At the PBE+D3(BJ) level, tetragonal SnZnO2 in P4mm, No. 99 shows a volume of 16.8 Å³ per atom.
According to LDA (VWN), layered LCO in R-3m, No. 166 has a calculated band gap of 0.83 eV.